Calculated properties

r2SCAN+rVV10 gives H12B3P2N (space group Amm2) a magnetic moment per atom of 0.00 Bohr magnetons per atom.